When a surface Ru atom (bonded to 6 Al and 4 Ru, and to 2 C of the adsorbate; 0.1 Å above the adsorbate-free surface's top heavy atom) beside intact adsorbed acetylacetone (enol) on bare RuAl (110) substrate (surface coverage 1.00 nm⁻²) is calculated with r2SCAN ΔSCF on r2SCAN+rVV10 geometries (remark: its lab check passed, but had no case like this), the Ru 3d5/2 relative binding energy (substrate line set to zero) is 0.22 eV, the initial-state component of the Ru 3d5/2 binding energy shift with respect to the substrate line is 0.19 eV and the relaxation contribution to the Ru 3d5/2 chemical shift with respect to the substrate peak is 0.03 eV.